| compound | space group | case | theory | remark | result |
|---|---|---|---|---|---|
| SiO* → O* + Si* on Mo(110) | - | - | harmonic transition-state theory on optB88-vdW//rev-vdW-DF2 | the same calculation in rev-vdW-DF2 missed its lab check on barriers | log10 k_fwd (s⁻¹) at 200 °C 11.9; log10 k_fwd (s⁻¹) at 300 °C 12.1; log10 k_fwd (s⁻¹) at 400 °C 12.2; log10 of the backward rate constant in site⁻¹ s⁻¹ at 300 °C and unit coverages 4.1; log10 of the reactive sticking coefficient at 300 °C 0.0 |
| adsorption system of Br2 on hydroxylated HfO2(-111) (monoclinic phase), 2.3 terminal and 2.3 bridging OH nm^-2 | - | molecularly adsorbed at 0.76 per nm² | r²SCAN+rVV10 | not checked against measurements | adsorption energy E_ads (negative = exothermic) -0.93 eV |
| Ti substituting for Si at the coincidence interface of Si-terminated CoSi2(111) with β-Si3N4(0001) | - | one solute atom per 0.49 nm², matched at 4:1 surface cells, rotated by 0°, Si3N4 strained by -1.2% and -1.2% | GGA-PBEsol | not checked against measurements; an idealized interface, with no sites tried inside the Si3N4 | energy change on moving the solute from a substitutional site in bulk CoSi2 to the most stable segregation site -0.19 eV |
| α-germanium telluride | #160 | Te-site N (NTe) | HSE | - | shortest N–Ge bond length, q = -1 1.92 Å; nitrogen displacement from the lattice site in the -1 charge state 0.84 Å |
| post-reaction complex for the gas-phase ligand metathesis AlH(CH3)2 + Al(C2H5)3 → Al(C2H5)(CH3)2 + AlH(C2H5)2 | - | singlet state | ωB97M-V//ωB97X-D3(BJ) | not checked against measurements | enthalpy at 298 K with respect to the infinitely separated reactants -115.4 kJ/mol |
| silicon | #227 | ordered B-for-Si substitution (1 per 8 Si sites), neutral Si7B supercell, space group P-43m, uniaxial tension along [111], all other stress components relaxed | RPBE | not checked against measurements; earlier instabilities weren't tested | ideal tensile strength σ_ideal at the first Cauchy stress maximum 20.6 GPa; engineering strain at the peak of the tensile stress–strain curve 17.5 %; change in ideal tensile strength relative to the pure host 11.9 % |
| rhombohedral yttrium oxyfluoride | #166 | Y-site Sb (SbY) | r²SCAN | - | shortest Sb–O bond length, q = +2 1.91 Å; antimony displacement from the lattice site in the +2 charge state 0.23 Å; shortest Sb–O bond length, q = 0 2.06 Å; antimony displacement from the lattice site in the 0 charge state 0.19 Å |
| heavily doped InP (F-43m) with 3.12% substitution of P by S ([S] = 6.1×10²⁰ cm⁻³) | - | periodic dopant array, charge state q = 0, cell fixed to the undoped r2SCAN+rVV10 lattice, no SOC | r²SCAN | the same calculation in HSE06 missed its lab check; the Fermi level is uncertain; the sampled k-points may miss some valleys | Fermi energy referenced to the VBM 1.989 eV; absorption-edge blueshift 0.988 eV |
| α-alumina | - | Al-site Sr (SrAl) | HSE | a lower state may be missing; a further charge may be stable; not checked against measurements | maximum stable charge state, q_max 1 e; lower end of the stable charge-state range -1 e |
| amorphous indium gallium zinc oxide with an atomic ratio of In:Ga:Zn = 2:1:3 | - | Ga atom (bonded to 4 O; 2.01 Å from the defect) at an O vacancy (charge 0; the missing O was bonded to 1 In, 1 Ga and 2 Zn; nearest metals Zn at 1.7 Å, In at 1.7 Å, Ga at 2.0 Å, Zn at 2.4 Å and Zn at 3.5 Å) | LAK on r²SCAN geometries | such values missed their lab check; a learned potential made the glass; it may ionize in a larger cell; includes a lasting rearrangement of the glass | ⁷¹Ga QCC (C_Q) 18.5 MHz |
| underdense amorphous InGaZnO4 of density 4.75 g/cm³ | - | O atom (bonded to 1 In and 3 Zn; 3.34 Å from the defect) at interstitial H (charge -1; as a hydroxyl; nearest metals In at 2.6 Å, Zn at 2.7 Å, In at 2.7 Å, Ga at 3.0 Å and Ga at 3.1 Å) | r²SCAN | such values missed their lab check; a learned potential made the glass; metals trap two of the electrons, and in HSE06 such forms are almost never as stable as charge +1 | NQCC C_Q for ¹⁷O 3.53 MHz; η_Q 0.32 |
| lanthanum oxide | #164 | A-type structure, in shear on (11-20) along [0001], other stresses relaxed | RPBE | the same calculation in r2SCAN missed its lab check; the indices depend on the axes' setting, which may be turned 180° about c from the usual one | theoretical shear strength at the first true-stress peak 5.91 GPa |
| ruthenium aluminide | #221 | F randomly substituted for Ru, 2.8 defects per 100 lattice sites, i.e. 6% of the Ru sublattice | GGA-PBEsol | many defects may have changed form on relaxing | atomic RMSD from ideal lattice sites 0.16 Å; largest principal strain against the perfect crystal at equal volume (in any cell, uncertain by up to 2 points) 0.1 % |
| dissociation of adsorbed CH2C into CHC* and H* on Si-terminated Mo5Si3(110) | - | - | optB88-vdW//rev-vdW-DF2 | the same calculation in rev-vdW-DF2 missed its lab check; the barrier may be too low, as DFT didn't follow the whole path | E_TS − E_IS, with the adsorbed reactant as initial state 1.16 eV |
| the reaction Ru(C2H5)F4* + H* → RuF4* + C2H6* on Ru(0001) | - | - | harmonic transition-state theory on r²SCAN+rVV10//rev-vdW-DF2 | the same calculation in rev-vdW-DF2 missed its lab check on barriers; only an estimate, as no saddle converged | log10 of the forward rate constant in s⁻¹ at 200 °C, per site at unit coverages 0.7; log10 of the forward rate constant in s⁻¹ at 300 °C, per site at unit coverages 2.9; log10 of the forward rate constant in s⁻¹ at 400 °C, per site at unit coverages 4.5; log10 of the backward rate constant in site⁻¹ s⁻¹ at 300 °C and unit coverages 4.2 |
| surface V_Ta on Ta2Si(101) (CuAl2 prototype, Si/Ta termination) | - | most stable bulk-truncated termination | r²SCAN | this method missed its lab check on pure metals' adatoms; uses lower magnetic states in which it wasn't relaxed; this ideal face wouldn't be stable in equilibrium | migration barrier along [-1-11] 2.59 eV |
| the gas-phase dissociative ionization e⁻ + Ti(SMe)4 → Ti(SMe)3 + SMe⁺ + 2 e⁻ | - | - | PBE0-D3(BJ)//ωB97X-D3(BJ) | not checked against measurements | thermochemical threshold at 0 K 12.05 eV |
| β-silicon nitride | - | interstitial Fe (Fe_i), net magnetization 3 μB (q = +1), 2 μB (q = 0) | HISS | this method missed its lab check | (1+/0) thermodynamic transition level above the valence band edge 5.52 eV; (1+/0) thermodynamic transition level below the conduction band edge 1.11 eV |
| gas-phase reaction GaH2(OtBu) → GaH2(OH) + Me2C=CH2 | - | - | CCSD(T)//PBE0-D3(BJ) | not checked against measurements | ΔH‡ (298 K), one step 253.2 kJ/mol |
| amorphous In-Ga-Zn oxide (In:Ga:Zn = 1:3:2) | - | Zn atom (bonded to 4 O at 1.90 to 2.02 Å), defect-free, quenched sample 7 | HSE06 on r²SCAN geometries | such values missed their lab check; a learned potential made the glass | ⁶⁷Zn quadrupole coupling constant (C_Q) -17.6 MHz |
| V_O defect in the vicinity of the interface between a-Al2O3 and the (11-20) surface of ZnO | - | 3.8 Å into the ZnO from interface 1, total charge +1, reaction: H in the O vacancy → the vacancy + H on a nearby anion | HSE | one path at one site in one model; not checked against measurements | forward energy barrier 2.03 eV |
| bare W(110) substrate | - | ordered monolayer of the carboxylic acid C11H5F17O2 (R-COOH → RCOO* + ½ H2, R = 1H,1H,2H,2H-perfluorodecyl) | r²SCAN+rVV10 on rev-vdW-DF2 geometries | this kind of calculation missed its lab check; at one density or more, a carboxylate has bent over, and binds through its carbon too | optimal packing density among 2.36, 2.83 and 3.54 (lowest energy per molecule) 2.36 molecules/nm² |
| reaction Co(iPr-amd)2(g) + AlH(CH3)2(g) → CoAl(s) + 2 CH3CN(g) + 5 C2H4(g) + 2 HCN(g) + 5/2 H2(g) + 2 CH4(g) | - | iPr-amd: N,N'-diisopropylacetamidinate | optB88-vdW//rev-vdW-DF2 | this method missed its lab check, putting depositions too far uphill | electronic contribution to the reaction energy 6.65 eV; Δ_rG at 200 °C, p_i = 1 bar for every gas -2.70 eV; Δ_rG at 300 °C, p_i = 1 bar for every gas -4.39 eV; Δ_rG at 400 °C, p_i = 1 bar for every gas -6.07 eV |
| pseudomorphic Co on Pd(110) | - | 1 monolayer | r²SCAN+rVV10 | the slab's magnetism may be an artefact | WF 4.27 eV; minimum interatomic distance between the first monolayer and substrate Pd 2.49 Å; mean Bader charge per first-layer atom 0.43 e; surface-layer spin moment per atom, magnitude, from Hirshfeld analysis 2.32 μ_B; top-layer ε_d relative to E_F -1.77 eV |